DFT results

According to r2SCAN+rVV10, Cs2TlBiCl6 (P21/c) has an E above hull of 16 meV atom⁻¹, a cohesion energy of 3.16 eV atom⁻¹, a volumetric mass density of 4.21 g/cm3 and a SOC-corrected formation energy of -1.667 eV atom⁻¹. According to r2SCAN+rVV10, thallium protactinium chloride (Tl$_{2}$PaCl$_{7}$) (#15) has a minimum protactinium–chlorine bond distance d$_{min}$ of 2.58 Å and a minimum thallium–chlorine bond distance d$_{min}$ of 3.18 Å. According to r2SCAN+rVV10, bismuth sulfide (Bi$_{2}$S$_{3}$) (#12) has a minimum bismuth–sulfur bond distance d$_{min}$ of 2.59 Å. According to r2SCAN+rVV10, copper titanium telluride (Cu$_{3}$TiTe$_{4}$) (#215) has an Im ε$_{inter}$ at ħω = 0.5 eV of 8.9, an Im ε$_{inter}$ at ħω = 0.75 eV of 3.1, an Im ε$_{inter}$ at ħω = 1 eV of 4.0, an Im ε$_{inter}$ at ħω = 1.25 eV of 1.8, an Im ε$_{inter}$ at ħω = 1.5 eV of 1.6 and an Im ε$_{inter}$ at ħω = 2 eV of 9.4. At the r²SCAN level, Rh6Zn5Sb (Immm) shows a ρλ along the worst axis of 15.2 ×10⁻¹⁶ Ω m². According to r²SCAN, magnesium palladium antimonide (Mg$_{2}$Pd$_{8}$Sb) (#12) has an incompressibility of 141 GPa. At the r²SCAN level, Ag3ZnAl3 (R3m) shows an electric field gradient V$_{zz}$ at Al of -1.24 ×10²¹ V/m², an Al quadrupolar asymmetry parameter η$_{Q}$ of 0.85, an unsigned quadrupole coupling constant (QCC) of Al of 4.41 MHz and a highest pure quadrupole resonance frequency of aluminum of 1.20 MHz. According to r2SCAN+rVV10, strontium tin sulfide (Sr$_{3}$SnS$_{4}$) (#47) has a mean net atomic charge of Sr from Bader analysis of 1.52 e, a mean net atomic charge of Sn from Bader analysis of 1.03 e and a mean net atomic charge of S from Bader analysis of -1.40 e. At the r²SCAN level, Cu5ZnAl2 (I41/amd) shows an orbital-resolved DOS at E$_{F}$ for Cu 3d (eV⁻¹ per Cu atom) of 0.071, an orbital-resolved DOS at E$_{F}$ for Zn 3d (eV⁻¹ per Zn atom) of 0.009 and an orbital-resolved DOS at E$_{F}$ for Al 3p (eV⁻¹ per Al atom) of 0.34. At the r²SCAN level, LaAuSi2 (Cmcm) shows an electric field gradient V$_{zz}$ at La of -1.95 ×10²¹ V/m², a La quadrupolar asymmetry parameter η$_{Q}$ of 0.69, an unsigned quadrupole coupling constant (QCC) of La of 9.72 MHz and a highest pure quadrupole resonance frequency of lanthanum of 1.98 MHz. According to r2SCAN+rVV10, Cs3Pu3SbS8 (R-3m) has a total magnetic moment per atom of 0.93 μB/atom. According to r²SCAN, SrRhTeO$_{6}$ (#163) has a site-projected magnetic moment of Rh of 0.51 μB. At the r²SCAN level, CrMn2B6 (Immm) shows a Cr 3d PDOS per atom integrated over occupied states of 5.2, an occupied Cr 3d band center relative to the Fermi level of -2.56 eV, a Mn 3d PDOS per atom integrated over occupied states of 6.0, an occupied Mn 3d band center relative to the Fermi level of -2.73 eV, a B 2p PDOS per atom integrated over occupied states of 2.4 and an occupied B 2p band center relative to the Fermi level of -5.71 eV. According to r2SCAN+U, NiFeNbO$_{4}$F$_{2}$ (#6) has a band gap pressure coefficient of -23.9 meV/GPa, a calculated derivative of the band gap with respect to ln V of 3.79 eV, a d(log moment)/d(log volume) of 0.04 and a bulk modulus B of 159 GPa. At the HSE06 level, NaAlSeS (#24) shows a calculated E$_{g}$ of 4.17 eV. At the r2SCAN shifted to the HSE06 gap level, KCuPO$_{4}$ (#4) shows a direct-transition absorption onset at α = 1 × 10⁴ cm⁻¹ of 3.89 eV, a calculated excess of the optical onset over the energy gap of 0.04 eV, a direct-transition absorption onset at α = 10 × 10⁴ cm⁻¹ of 3.97 eV, an α at 589 nm (direct transitions only) of 0.00 per μm and a theoretical maximum power conversion efficiency of a 0.5 μm thick solar cell from direct absorption of 0.1 %. At the r²SCAN level, platinum boride (Pt$_{3}$B) (#182) shows an intensity reflection coefficient at 450 nm of 51 %, an intensity reflection coefficient at 550 nm of 57 %, an intensity reflection coefficient at 633 nm of 58 % and an intensity reflection coefficient at 650 nm of 59 %. At the r²SCAN level, zirconium nickel arsenide (ZrNi$_{3}$As$_{2}$) (#12) shows a DOS(E$_{F}$) of 0.49 per eV per atom. At the HSE06 level, indium neptunium oxide (InNpO$_{4}$) (#65) shows a calculated direct gap E$_{g}$^dir of 3.17 eV. At the r2SCAN+rVV10 level, K3LiPa2Se6 (C2/m) shows a formation enthalpy of -1.63 eV atom⁻¹. According to r2SCAN+rVV10 shifted to the HSE06 gap, C$_{16}$H$_{10}$Br$_{2}$F$_{4}$N$_{6}$O$_{2}$ (#2) has a direct-transition absorption onset at α = 1 × 10⁴ cm⁻¹ of 4.26 eV, a calculated excess of the optical onset over the energy gap of 0.28 eV, a direct-transition absorption onset at α = 10 × 10⁴ cm⁻¹ of 5.16 eV, an α at 589 nm (direct transitions only) of 0.00 per μm and a theoretical maximum power conversion efficiency of a 0.5 μm thick solar cell from direct absorption of 0.0 %. At the HSE06 level, potassium cerium erbium sulfide (K$_{3}$Ce$_{2}$ErS$_{6}$) (#12) (remark: 4f levels left out) shows a calculated direct gap E$_{g}$^dir of 2.97 eV. According to r²SCAN, cesium potassium thallium fluoride (CsK$_{2}$Tl$_{3}$F$_{6}$) (#12) has an electron effective mass m$_{e}$* along the b direction of 0.39 mₑ, an electron mass 2° off the ab-plane normal of 1.4 mₑ and a conduction-band effective mass at 2° from the a axis of 3.8 mₑ. At the r2SCAN+U+rVV10 level, MoAs$_{2}$O$_{7}$ (#14) shows an electron effective mass m$_{e}$* along the b direction of 1.0 mₑ and an electron effective mass along a of 4.8 mₑ.